Calculated properties

compound, symmetry, system, theory, remark, formation energy [eV]
ScTaFe₄, F4̄3m, "neutral Ta vacancy, 24-atom simulation cell, with respect to the elemental phases", DFT-r2SCAN, -, 3.24
In₂Ga₂Al₃N₇, R3m, "neutral N vacancy (site 4 of 7), 42-atom simulation cell, with respect to the elemental phases", DFT-HSE06, doubtful: it includes the strain energy of another functional's geometry, 1.92
Ti₃AlN₂, P6₃/mmc, "neutral Ti vacancy (6-fold site), 48-atom simulation cell, with respect to the elemental phases", DFT-HSE06, doubtful: it includes the strain energy of another functional's geometry, 3.55
Zr8In2C3N3, P-3m1, "neutral C vacancy (site 1 of 2), 48-atom cell, from the pure elements", r²SCAN+SOC, doubtful: it includes the strain energy of another functional's geometry, 2.12
Y₃Sc₄AlN₈, P2, "neutral N vacancy (next to 1 Al, 4 Sc and 1 Y), 32-atom simulation cell, with respect to the elemental phases", PET-OMat-S+D3(BJ) (machine-learned potential), -, 3.62
VB, Pnma, "neutral B vacancy, 32-atom cell, V-rich", DFT-PBEsol, -, 1.56
ZrPd₂Sb, P6₃/mmc, "neutral Sb antisite on the Pd site, 32-atom simulation cell, with respect to the elemental phases", DFT-PBEsol, -, 2.18
LiBaP, P63/mmc, "neutral Li vacancy, 24-atom cell, from the pure elements", SevenNet-0 (machine-learned potential), -, 0.94
AuCu₆Sn₅, P6̄m2, "neutral Cu vacancy (site 3 of 3), 36-atom simulation cell, with respect to the elemental phases", DFT-r2SCAN, -, 0.27
Y₂Ir₃GaSi₄, P4̄m2, "neutral Si vacancy (site 3 of 3), 30-atom simulation cell, with respect to the elemental phases", DFT-PBEsol, doubtful: a label or description may not fit the structure that was computed, 1.42
HfSn2SiO8, I-4m2, "neutral Si vacancy, 48-atom cell, from the pure elements", DFT-r2SCAN, -, 13.56
MgLa₂Cu₃Zn₄, P4̄m2, "neutral Cu antisite on the Zn site (site 1 of 3), 40-atom simulation cell, with respect to the elemental phases", DFT-PBEsol, -, 0.37